Simulation summary

- Sr5Ga2Al3Sn (space group P-6m2, no. 187), neutral Al-on-Ga antisite defect (Al_{Ga}), 33-atom host supercell, chemical potentials taken from the elemental phases: r2SCAN+SOC (remark: doubtful: it includes the strain energy of another functional's geometry) formation energy 0.56 eV
- GaAl7N8 (space group Amm2, no. 38), neutral N-site vacancy (V_{N}) (site 1 of 6), 48-atom host supercell, chemical potentials taken from the elemental phases: HSE06 (remark: doubtful: it includes the strain energy of another functional's geometry) formation energy 4.76 eV
- Zr2Sn3S5Se5 (space group P3m1, no. 156), neutral Zr-site vacancy (V_{Zr}) (next to 6 S), 45-atom host supercell, chemical potentials taken from the elemental phases: LDA (remark: doubtful: it includes the strain energy of another functional's geometry) formation energy 8.12 eV
- Sc2InGaN4 (space group R3m, no. 160), neutral Ga-site vacancy (V_{Ga}), 32-atom host supercell, chemical potentials taken from the elemental phases: r²SCAN formation energy 5.74 eV